First-principles data

## clean Cu(111), H2O adsorbed on a full inhibitor layer of 2,2,6,6-tetramethyl-3,5-heptanedione (enol) (bound by Hthd → C11H19O2* + ½ H2; 1.3 per nm²), 1.48 nm² supercell
r2SCAN+rVV10 results
remark: includes a rearrangement of the surface
shortest adsorbate–surface O–Cu distance (O of the adsorbate, Cu of the surface): 2.12 angstrom
shortest adsorbate–surface H–O distance (H of the adsorbate, O of the surface): 1.70 angstrom
net Bader charge on the adsorbed molecule: 0.03 e